Simulation summary

[r2SCAN on r2SCAN+rVV10 geometries] a-HfO2 (6.7 OH/nm²), surface O atom (bonded to H and Hf, and to Zr of the adsorbate; accepting an H bond from O; 1.7 Å below the adsorbate-free surface's top heavy atom) beside the adsorbed product of the step O-H* + ZrCp(NMe2)3 → O-Zr(C5H5)(NMe2)2* + HNMe2, at a coverage of 0.84/nm² (remark: one small patch, and a learned potential made the glass; the product may have lower forms): ground-state partial charge on O from Bader analysis = -1.33 e, Bader charge on core-ionised O, counting the hole's positive charge = -0.86 e
[DFT-r2SCAN] A-La2O3, complex of a N atom occupying an O lattice site and a Ge atom occupying a La lattice site (NO–GeLa), charge 0, on the O site with 4 La at 2.37 to 2.45 Å, atom: O with 1 Ge at 1.81 Å and 3 La at 2.57 to 2.71 Å, 1.8 Å from the defect: ground-state q_Bader(O) = -1.35 e, change in O Bader charge relative to the perfect crystal = 0.02 e